DFT results

According to optB88-vdW//rev-vdW-DF2, the reaction Ru(Me-amd)2(CO)2(g) + SiH4(g) → Ru(s) + SiH3N(C(CH3)(NCH3))(CH3)(g) + CH3NHCHCH2(g) + CH2NH(g) + 2 CO(g) (Me-amd: N,N'-dimethylacetamidinate) (remark: this method missed its lab check, putting depositions too far uphill) has a ΔG_rxn (300 °C, each gas at 1 bar) of -0.15 eV.
At the rev-vdW-DF2 level, the reaction 1/2 [RhCl(CO)2]2(g) → Rh(s) + 1/2 Cl2(g) + 2 CO(g) (remark: this method missed its lab check, putting depositions too far uphill) shows a ΔG_rxn (400 °C, each gas at 1 bar) of 0.54 eV.
At the rev-vdW-DF2 level, the reaction 3 AlH3(N(CH3)3)(g) + 1/2 [Cu(Me-amd)]2(g) → CuAl2(s) + AlH2(Me-amd)(g) + 3 N(CH3)3(g) + 7/2 H2(g) (Me-amd: N,N'-dimethylacetamidinate) (remark: this method missed its lab check, putting depositions too far uphill) shows a ΔG_rxn (200 °C, each gas at 1 bar) of -4.24 eV, a ΔG_rxn (300 °C, each gas at 1 bar) of -4.75 eV and a ΔG_rxn (400 °C, each gas at 1 bar) of -5.27 eV.